Relaxed structures from a DFT study of an adlayer of NO on Si/Ti-terminated Ti5Si3(0001)

They can include metastable forms and reference structures, such as a clean host or a free molecule. Learned potentials proposed many of the starting structures, and made any amorphous part.

A slab (NOSi36Ti54, net moment 0.6 μB), relaxed in rev-vdW-DF2 with the first 48 atoms held:
92
Lattice="12.894 0 0 -6.447 11.1665 0 0 0 22.5" pbc="T T F"
Si 6.447 0.807 6
Si 2.525 1.458 6
Si 10.369 1.458 6
Ti 0 1.858 6
Ti 4.838 2.793 6
Ti 8.056 2.793 6
Si 0 4.529 6
Si 3.922 5.18 6
Si 8.972 5.18 6
Ti 6.447 5.58 6
Ti -1.609 6.515 6
Ti 1.609 6.515 6
Si 6.447 8.251 6
Si -2.525 8.902 6
Si 2.525 8.902 6
Ti 0 9.303 6
Ti -4.838 10.237 6
Ti 4.838 10.237 6
Ti 4.298 0 7.276
Ti 8.596 0 7.276
Ti -2.149 3.722 7.276
Ti 2.149 3.722 7.276
Ti -4.298 7.444 7.276
Ti 4.298 7.444 7.276
Ti 1.609 0.929 8.552
Ti 11.285 0.929 8.552
Ti 6.447 1.864 8.552
Si 3.922 2.264 8.552
Si 8.972 2.264 8.552
Si 0 2.915 8.552
Ti 4.838 4.651 8.552
Ti 8.056 4.651 8.552
Ti 0 5.586 8.552
Si -2.525 5.987 8.552
Si 2.525 5.987 8.552
Si 6.447 6.637 8.552
Ti -1.609 8.373 8.552
Ti 1.609 8.373 8.552
Ti 6.447 9.308 8.552
Si -3.922 9.709 8.552
Si 3.922 9.709 8.552
Si 0 10.36 8.552
Ti 4.298 0 9.829
Ti 8.596 0 9.829
Ti -2.149 3.722 9.829
Ti 2.149 3.722 9.829
Ti -4.298 7.444 9.829
Ti 4.298 7.444 9.829
Ti 8.031 2.806 11.023
Ti 6.445 5.553 11.023
Si 6.447 0.768 11.131
Si 10.32 1.483 11.143
Ti -0.007 1.833 11.078
Ti 4.892 2.825 11.059
Si -0.004 4.509 11.065
Si 3.888 5.2 11.133
Si 9.001 5.197 11.096
Ti -1.58 6.533 11.074
Ti 1.57 6.537 11.079
Si 6.444 8.197 11.143
Si -2.545 8.909 11.065
Si 2.543 8.913 11.068
Ti -0.001 9.259 11.08
Ti -4.863 10.244 11.077
Ti 4.867 10.254 11.089
Si 2.572 1.485 11.155
Ti -2.102 3.771 12.532
Ti 2.075 3.775 12.534
Ti -4.232 7.459 12.532
Ti 4.225 7.468 12.546
Ti -2.137 11.077 12.533
Ti 2.131 11.092 12.547
Si 3.762 2.172 13.396
Ti 1.509 0.871 13.458
Ti 11.314 0.907 13.493
Ti 6.397 1.984 13.533
Si 9.06 2.21 13.467
Ti 4.918 4.548 13.532
Ti 7.941 4.585 13.47
Ti -0.003 5.567 13.464
Si 6.443 6.74 13.467
Ti -1.626 8.379 13.464
Ti 1.625 8.381 13.467
Ti 6.444 9.345 13.492
Si -0.012 2.874 13.725
Si -2.493 6.005 13.701
Si 2.486 6.006 13.704
Si -3.963 9.719 13.722
Si 3.956 9.729 13.729
Si -0.003 10.314 13.708
N 6.622 3.821 14.545
O 5.519 3.185 15.038

A slab (NOSi36Ti54, net moment 0.3 μB), relaxed in rev-vdW-DF2 with the first 48 atoms held:
92
Lattice="12.894 0 0 -6.447 11.1665 0 0 0 22.5" pbc="T T F"
Si 6.447 0.807 6
Si 2.525 1.458 6
Si 10.369 1.458 6
Ti 0 1.858 6
Ti 4.838 2.793 6
Ti 8.056 2.793 6
Si 0 4.529 6
Si 3.922 5.18 6
Si 8.972 5.18 6
Ti 6.447 5.58 6
Ti -1.609 6.515 6
Ti 1.609 6.515 6
Si 6.447 8.251 6
Si -2.525 8.902 6
Si 2.525 8.902 6
Ti 0 9.303 6
Ti -4.838 10.237 6
Ti 4.838 10.237 6
Ti 4.298 0 7.276
Ti 8.596 0 7.276
Ti -2.149 3.722 7.276
Ti 2.149 3.722 7.276
Ti -4.298 7.444 7.276
Ti 4.298 7.444 7.276
Ti 1.609 0.929 8.552
Ti 11.285 0.929 8.552
Ti 6.447 1.864 8.552
Si 3.922 2.264 8.552
Si 8.972 2.264 8.552
Si 0 2.915 8.552
Ti 4.838 4.651 8.552
Ti 8.056 4.651 8.552
Ti 0 5.586 8.552
Si -2.525 5.987 8.552
Si 2.525 5.987 8.552
Si 6.447 6.637 8.552
Ti -1.609 8.373 8.552
Ti 1.609 8.373 8.552
Ti 6.447 9.308 8.552
Si -3.922 9.709 8.552
Si 3.922 9.709 8.552
Si 0 10.36 8.552
Ti 4.298 0 9.829
Ti 8.596 0 9.829
Ti -2.149 3.722 9.829
Ti 2.149 3.722 9.829
Ti -4.298 7.444 9.829
Ti 4.298 7.444 9.829
Ti 4.865 2.81 11.037
Ti 8.028 2.809 11.037
Ti 6.446 5.533 11.026
Si 2.57 1.485 11.137
Si 10.324 1.486 11.137
Ti 0 1.825 11.079
Si 0 4.504 11.075
Si 3.892 5.197 11.133
Si 9.001 5.197 11.132
Ti -1.58 6.529 11.084
Ti 1.579 6.529 11.083
Si 6.447 8.195 11.138
Si -2.541 8.909 11.063
Si 2.54 8.909 11.063
Ti 0 9.258 11.073
Ti -4.861 10.251 11.089
Ti 4.861 10.251 11.09
Si 6.447 0.761 11.153
Ti -2.099 3.766 12.537
Ti 2.098 3.764 12.537
Ti -4.228 7.485 12.533
Ti 4.229 7.486 12.533
Ti -2.163 11.082 12.527
Ti 2.163 11.082 12.528
Ti 1.583 0.918 13.493
Ti 11.311 0.92 13.495
Si 3.844 2.213 13.476
Si 9.05 2.213 13.476
Ti 4.94 4.602 13.538
Ti 7.954 4.603 13.538
Ti 0 5.563 13.477
Si 6.447 6.726 13.455
Ti -1.626 8.386 13.471
Ti 1.629 8.387 13.473
Ti 6.447 9.343 13.484
Ti 6.447 1.967 13.682
Si 0 2.875 13.713
Si -2.493 6.009 13.691
Si 2.494 6.008 13.688
Si -3.968 9.734 13.743
Si 3.969 9.734 13.744
Si 0 10.326 13.655
N 6.447 3.833 14.573
O 6.448 2.675 15.407

A slab (N2O2Si36Ti54, net moment 1.1 μB), relaxed in rev-vdW-DF2 with the first 48 atoms held:
94
Lattice="12.894 0 0 -6.447 11.1665 0 0 0 22.5" pbc="T T F"
Si 6.447 0.807 6
Si 2.525 1.458 6
Si 10.369 1.458 6
Ti 0 1.858 6
Ti 4.838 2.793 6
Ti 8.056 2.793 6
Si 0 4.529 6
Si 3.922 5.18 6
Si 8.972 5.18 6
Ti 6.447 5.58 6
Ti -1.609 6.515 6
Ti 1.609 6.515 6
Si 6.447 8.251 6
Si -2.525 8.902 6
Si 2.525 8.902 6
Ti 0 9.303 6
Ti -4.838 10.237 6
Ti 4.838 10.237 6
Ti 4.298 0 7.276
Ti 8.596 0 7.276
Ti -2.149 3.722 7.276
Ti 2.149 3.722 7.276
Ti -4.298 7.444 7.276
Ti 4.298 7.444 7.276
Ti 1.609 0.929 8.552
Ti 11.285 0.929 8.552
Ti 6.447 1.864 8.552
Si 3.922 2.264 8.552
Si 8.972 2.264 8.552
Si 0 2.915 8.552
Ti 4.838 4.651 8.552
Ti 8.056 4.651 8.552
Ti 0 5.586 8.552
Si -2.525 5.987 8.552
Si 2.525 5.987 8.552
Si 6.447 6.637 8.552
Ti -1.609 8.373 8.552
Ti 1.609 8.373 8.552
Ti 6.447 9.308 8.552
Si -3.922 9.709 8.552
Si 3.922 9.709 8.552
Si 0 10.36 8.552
Ti 4.298 0 9.829
Ti 8.596 0 9.829
Ti -2.149 3.722 9.829
Ti 2.149 3.722 9.829
Ti -4.298 7.444 9.829
Ti 4.298 7.444 9.829
Ti 1.591 6.531 11.026
Si 6.443 8.239 11.046
Ti -0.004 9.274 11.024
Ti -4.873 10.256 11.02
Ti 4.862 10.251 11.019
Si 6.445 0.76 11.131
Si 2.538 1.466 11.083
Si 10.356 1.461 11.076
Ti -0.002 1.79 11.068
Ti 4.872 2.813 11.102
Ti 8.029 2.803 11.091
Si 3.886 5.202 11.123
Si 9.013 5.207 11.14
Ti 6.443 5.557 11.085
Ti -1.56 6.553 11.055
Si 0.001 4.465 11.197
Si -2.582 8.94 11.197
Si 2.576 8.934 11.157
Ti 8.64 0.105 12.538
Ti 2.231 3.644 12.535
Ti 10.656 3.619 12.53
Ti 4.408 7.433 12.52
Ti 8.457 7.437 12.524
Ti 4.251 0.111 12.553
Si 0.001 3.103 13.424
Si -2.681 5.911 13.383
Si -0.003 10.459 13.449
Ti 1.477 0.917 13.542
Ti 11.418 0.907 13.527
Ti 6.443 1.883 13.504
Ti 4.844 4.645 13.503
Ti 7.976 4.606 13.464
Ti -0.032 5.751 13.541
Si 2.604 5.954 13.462
Ti 1.489 8.312 13.502
Ti 6.44 9.442 13.458
Si 3.82 9.65 13.49
Si -3.822 9.651 13.486
Ti -1.517 8.281 13.557
Si 3.975 2.3 13.818
Si 8.911 2.288 13.819
Si 6.433 6.577 13.806
N 0.158 7.566 14.584
N 6.457 10.944 14.55
O -0.01 1.048 15.042
O -0.932 6.905 15.069

A slab (N2O2Si36Ti54, net moment 1.4 μB), relaxed in rev-vdW-DF2 with the first 48 atoms held:
94
Lattice="12.894 0 0 -6.447 11.1665 0 0 0 22.5" pbc="T T F"
Si 6.447 0.807 6
Si 2.525 1.458 6
Si 10.369 1.458 6
Ti 0 1.858 6
Ti 4.838 2.793 6
Ti 8.056 2.793 6
Si 0 4.529 6
Si 3.922 5.18 6
Si 8.972 5.18 6
Ti 6.447 5.58 6
Ti -1.609 6.515 6
Ti 1.609 6.515 6
Si 6.447 8.251 6
Si -2.525 8.902 6
Si 2.525 8.902 6
Ti 0 9.303 6
Ti -4.838 10.237 6
Ti 4.838 10.237 6
Ti 4.298 0 7.276
Ti 8.596 0 7.276
Ti -2.149 3.722 7.276
Ti 2.149 3.722 7.276
Ti -4.298 7.444 7.276
Ti 4.298 7.444 7.276
Ti 1.609 0.929 8.552
Ti 11.285 0.929 8.552
Ti 6.447 1.864 8.552
Si 3.922 2.264 8.552
Si 8.972 2.264 8.552
Si 0 2.915 8.552
Ti 4.838 4.651 8.552
Ti 8.056 4.651 8.552
Ti 0 5.586 8.552
Si -2.525 5.987 8.552
Si 2.525 5.987 8.552
Si 6.447 6.637 8.552
Ti -1.609 8.373 8.552
Ti 1.609 8.373 8.552
Ti 6.447 9.308 8.552
Si -3.922 9.709 8.552
Si 3.922 9.709 8.552
Si 0 10.36 8.552
Ti 4.298 0 9.829
Ti 8.596 0 9.829
Ti -2.149 3.722 9.829
Ti 2.149 3.722 9.829
Ti -4.298 7.444 9.829
Ti 4.298 7.444 9.829
Ti -0.012 1.834 11.024
Ti 8.021 2.813 11.021
Ti 6.446 5.541 11.021
Ti -4.864 10.239 11.024
Si 6.442 0.795 11.076
Ti 4.885 2.821 11.062
Si -0.005 4.486 11.122
Si 3.909 5.183 11.077
Si 8.985 5.188 11.054
Ti -1.582 6.532 11.093
Ti 1.58 6.526 11.091
Si -2.565 8.919 11.122
Si 2.568 8.927 11.143
Ti -0.006 9.272 11.092
Ti 4.893 10.269 11.056
Si 2.576 1.487 11.164
Si 10.309 1.489 11.196
Si 6.444 8.185 11.196
Ti -2.198 3.825 12.533
Ti 2.174 3.828 12.521
Ti 4.217 7.328 12.544
Ti -4.233 7.351 12.534
Ti -2.044 11.134 12.521
Ti 2.007 11.155 12.545
Si 3.754 2.168 13.424
Si 3.767 9.619 13.38
Ti 1.454 0.839 13.485
Ti 6.387 1.987 13.53
Si 9.07 2.206 13.492
Si -0.014 3 13.458
Ti 4.919 4.537 13.527
Ti 7.937 4.583 13.466
Ti -0.008 5.596 13.5
Si 6.446 6.75 13.492
Ti 1.526 8.325 13.468
Ti -1.606 8.361 13.501
Si -3.856 9.654 13.459
Ti 11.369 0.824 13.557
Ti 6.398 9.434 13.557
Si -2.477 6.014 13.802
Si 2.458 6.004 13.816
Si -0.019 10.292 13.818
N 0.15 0.085 14.592
N 6.638 3.828 14.553
O 5.541 3.198 15.051
O 5.493 10.616 15.072

A slab (N2O2Si36Ti54, net moment 0.9 μB), relaxed in rev-vdW-DF2 with the first 48 atoms held:
94
Lattice="12.894 0 0 -6.447 11.1665 0 0 0 22.5" pbc="T T F"
Si 6.447 0.807 6
Si 2.525 1.458 6
Si 10.369 1.458 6
Ti 0 1.858 6
Ti 4.838 2.793 6
Ti 8.056 2.793 6
Si 0 4.529 6
Si 3.922 5.18 6
Si 8.972 5.18 6
Ti 6.447 5.58 6
Ti -1.609 6.515 6
Ti 1.609 6.515 6
Si 6.447 8.251 6
Si -2.525 8.902 6
Si 2.525 8.902 6
Ti 0 9.303 6
Ti -4.838 10.237 6
Ti 4.838 10.237 6
Ti 4.298 0 7.276
Ti 8.596 0 7.276
Ti -2.149 3.722 7.276
Ti 2.149 3.722 7.276
Ti -4.298 7.444 7.276
Ti 4.298 7.444 7.276
Ti 1.609 0.929 8.552
Ti 11.285 0.929 8.552
Ti 6.447 1.864 8.552
Si 3.922 2.264 8.552
Si 8.972 2.264 8.552
Si 0 2.915 8.552
Ti 4.838 4.651 8.552
Ti 8.056 4.651 8.552
Ti 0 5.586 8.552
Si -2.525 5.987 8.552
Si 2.525 5.987 8.552
Si 6.447 6.637 8.552
Ti -1.609 8.373 8.552
Ti 1.609 8.373 8.552
Ti 6.447 9.308 8.552
Si -3.922 9.709 8.552
Si 3.922 9.709 8.552
Si 0 10.36 8.552
Ti 4.298 0 9.829
Ti 8.596 0 9.829
Ti -2.149 3.722 9.829
Ti 2.149 3.722 9.829
Ti -4.298 7.444 9.829
Ti 4.298 7.444 9.829
Ti 4.86 2.82 11.036
Ti 8.034 2.819 11.036
Ti 6.447 5.531 11.023
Ti -1.586 6.523 11.026
Ti 1.584 6.524 11.025
Si 2.562 1.482 11.118
Si 10.332 1.482 11.117
Ti 0 1.826 11.085
Si 0 4.507 11.062
Si 6.447 8.202 11.123
Si -2.534 8.906 11.078
Si 2.534 8.906 11.079
Ti 0 9.243 11.067
Ti -4.862 10.252 11.099
Ti 4.862 10.252 11.099
Si 6.447 0.745 11.208
Si 3.873 5.213 11.189
Si 9.02 5.212 11.189
Ti -2.053 3.707 12.527
Ti 2.053 3.708 12.527
Ti -4.252 7.565 12.54
Ti 4.253 7.564 12.54
Ti -2.24 11.077 12.52
Ti 2.24 11.078 12.52
Si 6.448 6.721 13.448
Si 0 10.535 13.412
Ti 1.603 0.935 13.498
Ti 11.29 0.937 13.5
Si 3.853 2.229 13.473
Si 9.04 2.23 13.475
Ti -0.001 5.711 13.476
Si -2.62 5.936 13.486
Si 2.621 5.936 13.486
Ti -1.469 8.351 13.542
Ti 1.474 8.357 13.548
Ti 6.447 9.328 13.489
Ti 4.952 4.601 13.559
Ti 7.942 4.6 13.559
Ti 6.448 1.997 13.693
Si 0 2.862 13.777
Si -3.983 9.75 13.819
Si 3.983 9.751 13.818
N 6.446 3.835 14.613
N 0.004 7.216 14.565
O 0.002 8.485 15.058
O 6.448 2.68 15.435

A slab (N2O2Si36Ti54, net moment 1.5 μB), relaxed in rev-vdW-DF2 with the first 48 atoms held:
94
Lattice="12.894 0 0 -6.447 11.1665 0 0 0 22.5" pbc="T T F"
Si 6.447 0.807 6
Si 2.525 1.458 6
Si 10.369 1.458 6
Ti 0 1.858 6
Ti 4.838 2.793 6
Ti 8.056 2.793 6
Si 0 4.529 6
Si 3.922 5.18 6
Si 8.972 5.18 6
Ti 6.447 5.58 6
Ti -1.609 6.515 6
Ti 1.609 6.515 6
Si 6.447 8.251 6
Si -2.525 8.902 6
Si 2.525 8.902 6
Ti 0 9.303 6
Ti -4.838 10.237 6
Ti 4.838 10.237 6
Ti 4.298 0 7.276
Ti 8.596 0 7.276
Ti -2.149 3.722 7.276
Ti 2.149 3.722 7.276
Ti -4.298 7.444 7.276
Ti 4.298 7.444 7.276
Ti 1.609 0.929 8.552
Ti 11.285 0.929 8.552
Ti 6.447 1.864 8.552
Si 3.922 2.264 8.552
Si 8.972 2.264 8.552
Si 0 2.915 8.552
Ti 4.838 4.651 8.552
Ti 8.056 4.651 8.552
Ti 0 5.586 8.552
Si -2.525 5.987 8.552
Si 2.525 5.987 8.552
Si 6.447 6.637 8.552
Ti -1.609 8.373 8.552
Ti 1.609 8.373 8.552
Ti 6.447 9.308 8.552
Si -3.922 9.709 8.552
Si 3.922 9.709 8.552
Si 0 10.36 8.552
Ti 4.298 0 9.829
Ti 8.596 0 9.829
Ti -2.149 3.722 9.829
Ti 2.149 3.722 9.829
Ti -4.298 7.444 9.829
Ti 4.298 7.444 9.829
Ti -0.008 1.814 11.021
Ti 8.032 2.803 11.024
Si 8.982 5.183 11.048
Ti 6.448 5.543 11.019
Ti -4.869 10.248 11.036
Ti 4.866 10.257 11.04
Si 6.445 0.786 11.095
Ti 4.883 2.813 11.068
Si -0.003 4.483 11.117
Si 3.912 5.181 11.077
Ti -1.588 6.528 11.092
Ti 1.584 6.531 11.099
Si -2.564 8.922 11.115
Si 2.564 8.925 11.124
Ti -0.001 9.265 11.089
Si 2.572 1.486 11.192
Si 10.317 1.485 11.188
Si 6.444 8.183 11.212
Ti -2.197 3.836 12.52
Ti 2.179 3.842 12.523
Ti -4.216 7.341 12.517
Ti 4.21 7.337 12.535
Ti -2.061 11.132 12.53
Ti 2.051 11.148 12.545
Si 3.761 2.175 13.424
Ti 1.462 0.847 13.547
Si 9.066 2.212 13.489
Si -0.011 2.987 13.451
Ti 4.922 4.536 13.538
Ti 7.944 4.583 13.468
Ti -0.004 5.596 13.488
Si 6.446 6.744 13.461
Ti -1.605 8.376 13.497
Ti 1.594 8.372 13.5
Si -3.869 9.651 13.478
Si 3.848 9.654 13.469
Ti 11.388 0.865 13.559
Ti 6.393 1.99 13.551
Ti 6.439 9.396 13.717
Si -2.467 6.021 13.807
Si 2.457 6.02 13.821
Si -0.004 10.303 13.784
N -0.023 0.086 14.616
N 6.639 3.842 14.563
O 5.545 3.204 15.059
O 6.414 10.102 15.446

A slab (N3O3Si36Ti54, net moment 1.2 μB), relaxed in rev-vdW-DF2 with the first 48 atoms held:
96
Lattice="12.894 0 0 -6.447 11.1665 0 0 0 22.5" pbc="T T F"
Si 6.447 0.807 6
Si 2.525 1.458 6
Si 10.369 1.458 6
Ti 0 1.858 6
Ti 4.838 2.793 6
Ti 8.056 2.793 6
Si 0 4.529 6
Si 3.922 5.18 6
Si 8.972 5.18 6
Ti 6.447 5.58 6
Ti -1.609 6.515 6
Ti 1.609 6.515 6
Si 6.447 8.251 6
Si -2.525 8.902 6
Si 2.525 8.902 6
Ti 0 9.303 6
Ti -4.838 10.237 6
Ti 4.838 10.237 6
Ti 4.298 0 7.276
Ti 8.596 0 7.276
Ti -2.149 3.722 7.276
Ti 2.149 3.722 7.276
Ti -4.298 7.444 7.276
Ti 4.298 7.444 7.276
Ti 1.609 0.929 8.552
Ti 11.285 0.929 8.552
Ti 6.447 1.864 8.552
Si 3.922 2.264 8.552
Si 8.972 2.264 8.552
Si 0 2.915 8.552
Ti 4.838 4.651 8.552
Ti 8.056 4.651 8.552
Ti 0 5.586 8.552
Si -2.525 5.987 8.552
Si 2.525 5.987 8.552
Si 6.447 6.637 8.552
Ti -1.609 8.373 8.552
Ti 1.609 8.373 8.552
Ti 6.447 9.308 8.552
Si -3.922 9.709 8.552
Si 3.922 9.709 8.552
Si 0 10.36 8.552
Ti 4.298 0 9.829
Ti 8.596 0 9.829
Ti -2.149 3.722 9.829
Ti 2.149 3.722 9.829
Ti -4.298 7.444 9.829
Ti 4.298 7.444 9.829
Ti 8.034 2.8 11.044
Ti 6.444 5.57 11.037
Ti 1.592 6.525 11.045
Ti -0.001 9.273 11.039
Ti -4.855 10.249 11.045
Ti 4.853 10.249 11.032
Si 10.331 1.472 11.137
Ti -0.003 1.794 11.08
Ti 4.898 2.827 11.078
Si 3.892 5.202 11.136
Si 9.011 5.209 11.135
Ti -1.566 6.541 11.066
Si 6.441 8.221 11.102
Si -2.559 8.919 11.139
Si 2.561 8.923 11.127
Si 6.445 0.758 11.161
Si 2.576 1.487 11.174
Si -0.003 4.473 11.166
Ti 8.597 0.002 12.526
Ti 10.711 3.704 12.5
Ti 2.155 3.759 12.519
Ti 4.304 7.442 12.51
Ti 8.559 7.463 12.495
Ti -2.158 11.132 12.527
Si 3.774 2.171 13.438
Si -0.008 3.086 13.44
Si -2.675 5.92 13.432
Ti 1.445 0.885 13.548
Si 9.032 2.209 13.547
Ti 7.909 4.571 13.49
Ti -0.042 5.752 13.538
Si 6.435 6.713 13.545
Ti 1.494 8.314 13.51
Ti 6.438 9.438 13.493
Si -3.861 9.658 13.549
Si 3.839 9.658 13.514
Si 0.004 10.458 13.52
Ti 11.407 0.909 13.556
Ti 6.385 1.986 13.568
Ti 4.913 4.542 13.555
Si 2.603 5.969 13.553
Ti -1.528 8.274 13.553
N 6.62 3.812 14.596
N 0.167 7.585 14.59
N 6.415 10.944 14.586
O -0.016 1.043 15.078
O 5.513 3.203 15.085
O -0.906 6.924 15.087

A slab (N3O3Si36Ti54, net moment 1.2 μB), relaxed in rev-vdW-DF2 with the first 48 atoms held:
96
Lattice="12.894 0 0 -6.447 11.1665 0 0 0 22.5" pbc="T T F"
Si 6.447 0.807 6
Si 2.525 1.458 6
Si 10.369 1.458 6
Ti 0 1.858 6
Ti 4.838 2.793 6
Ti 8.056 2.793 6
Si 0 4.529 6
Si 3.922 5.18 6
Si 8.972 5.18 6
Ti 6.447 5.58 6
Ti -1.609 6.515 6
Ti 1.609 6.515 6
Si 6.447 8.251 6
Si -2.525 8.902 6
Si 2.525 8.902 6
Ti 0 9.303 6
Ti -4.838 10.237 6
Ti 4.838 10.237 6
Ti 4.298 0 7.276
Ti 8.596 0 7.276
Ti -2.149 3.722 7.276
Ti 2.149 3.722 7.276
Ti -4.298 7.444 7.276
Ti 4.298 7.444 7.276
Ti 1.609 0.929 8.552
Ti 11.285 0.929 8.552
Ti 6.447 1.864 8.552
Si 3.922 2.264 8.552
Si 8.972 2.264 8.552
Si 0 2.915 8.552
Ti 4.838 4.651 8.552
Ti 8.056 4.651 8.552
Ti 0 5.586 8.552
Si -2.525 5.987 8.552
Si 2.525 5.987 8.552
Si 6.447 6.637 8.552
Ti -1.609 8.373 8.552
Ti 1.609 8.373 8.552
Ti 6.447 9.308 8.552
Si -3.922 9.709 8.552
Si 3.922 9.709 8.552
Si 0 10.36 8.552
Ti 4.298 0 9.829
Ti 8.596 0 9.829
Ti -2.149 3.722 9.829
Ti 2.149 3.722 9.829
Ti -4.298 7.444 9.829
Ti 4.298 7.444 9.829
Ti -0.005 1.837 11.042
Ti 8.034 2.8 11.042
Ti 6.442 5.559 11.042
Ti 1.588 6.522 11.042
Ti -0.005 9.281 11.042
Ti -4.859 10.244 11.042
Si 6.44 0.768 11.14
Si 2.569 1.484 11.146
Si 10.331 1.472 11.143
Ti 4.884 2.82 11.067
Si -0.007 4.491 11.139
Si 3.884 5.194 11.142
Si 9.016 5.206 11.146
Ti -1.563 6.543 11.067
Si 6.44 8.213 11.138
Si -2.563 8.916 11.143
Si 2.569 8.928 11.146
Ti 4.884 10.265 11.067
Ti 8.566 0.013 12.513
Ti 2.118 3.735 12.512
Ti 10.743 3.692 12.511
Ti 4.296 7.413 12.51
Ti 8.564 7.457 12.513
Ti -2.152 11.136 12.511
Si 3.772 2.179 13.43
Si -2.675 5.901 13.43
Si 3.772 9.622 13.431
Ti 1.461 0.843 13.498
Si 9.041 2.214 13.541
Si -0.01 2.993 13.545
Ti 7.908 4.565 13.499
Si 2.593 5.937 13.541
Si 6.437 6.715 13.545
Ti 1.461 8.287 13.498
Si -3.854 9.658 13.542
Si -0.011 10.439 13.543
Ti 11.363 0.813 13.555
Ti 6.386 1.984 13.554
Ti 4.916 4.536 13.554
Ti -0.061 5.707 13.554
Ti -1.532 8.258 13.555
Ti 6.385 9.428 13.554
N 0.167 0.087 14.599
N 6.613 3.809 14.598
N 0.165 7.534 14.599
O 5.52 3.184 15.092
O -0.925 6.905 15.092
O 5.521 10.629 15.092

A slab (N3O3Si36Ti54, net moment 1.2 μB), relaxed in rev-vdW-DF2 with the first 48 atoms held:
96
Lattice="12.894 0 0 -6.447 11.1665 0 0 0 22.5" pbc="T T F"
Si 6.447 0.807 6
Si 2.525 1.458 6
Si 10.369 1.458 6
Ti 0 1.858 6
Ti 4.838 2.793 6
Ti 8.056 2.793 6
Si 0 4.529 6
Si 3.922 5.18 6
Si 8.972 5.18 6
Ti 6.447 5.58 6
Ti -1.609 6.515 6
Ti 1.609 6.515 6
Si 6.447 8.251 6
Si -2.525 8.902 6
Si 2.525 8.902 6
Ti 0 9.303 6
Ti -4.838 10.237 6
Ti 4.838 10.237 6
Ti 4.298 0 7.276
Ti 8.596 0 7.276
Ti -2.149 3.722 7.276
Ti 2.149 3.722 7.276
Ti -4.298 7.444 7.276
Ti 4.298 7.444 7.276
Ti 1.609 0.929 8.552
Ti 11.285 0.929 8.552
Ti 6.447 1.864 8.552
Si 3.922 2.264 8.552
Si 8.972 2.264 8.552
Si 0 2.915 8.552
Ti 4.838 4.651 8.552
Ti 8.056 4.651 8.552
Ti 0 5.586 8.552
Si -2.525 5.987 8.552
Si 2.525 5.987 8.552
Si 6.447 6.637 8.552
Ti -1.609 8.373 8.552
Ti 1.609 8.373 8.552
Ti 6.447 9.308 8.552
Si -3.922 9.709 8.552
Si 3.922 9.709 8.552
Si 0 10.36 8.552
Ti 4.298 0 9.829
Ti 8.596 0 9.829
Ti -2.149 3.722 9.829
Ti 2.149 3.722 9.829
Ti -4.298 7.444 9.829
Ti 4.298 7.444 9.829
Ti 4.866 2.804 11.039
Ti 6.45 5.574 11.04
Ti 1.602 6.516 11.04
Ti -0.005 9.272 11.039
Ti 4.841 10.243 11.039
Ti -4.862 10.257 11.04
Ti 0.002 1.795 11.078
Ti 8 2.822 11.078
Si 3.902 5.199 11.101
Ti -1.555 6.55 11.079
Si 6.44 8.225 11.1
Si 2.551 8.91 11.1
Si 6.446 0.756 11.161
Si 2.569 1.482 11.161
Si 10.318 1.481 11.165
Si 0.006 4.473 11.165
Si 9.017 5.213 11.165
Si -2.568 8.928 11.161
Ti 4.298 0 12.543
Ti -2.149 3.722 12.514
Ti 2.186 3.754 12.509
Ti 4.298 7.444 12.496
Ti 8.549 7.461 12.509
Ti 2.158 11.118 12.509
Si 9.106 2.155 13.443
Si 0.027 3.084 13.442
Si -2.686 5.925 13.441
Ti 11.448 0.88 13.54
Si 3.84 2.214 13.518
Ti 7.932 4.535 13.54
Ti 4.951 4.586 13.493
Ti -0.039 5.75 13.54
Ti 1.497 8.308 13.494
Ti 6.447 9.438 13.495
Si -3.836 9.661 13.52
Si -0.002 10.456 13.519
Ti 1.486 0.91 13.572
Ti 6.493 1.981 13.572
Si 2.598 5.968 13.554
Si 6.426 6.708 13.553
Ti -1.53 8.275 13.57
Si 3.872 9.656 13.553
N 6.229 3.788 14.59
N 0.168 7.597 14.589
N 6.5 10.944 14.589
O -0.013 1.04 15.084
O 7.356 3.213 15.083
O -0.895 6.912 15.082
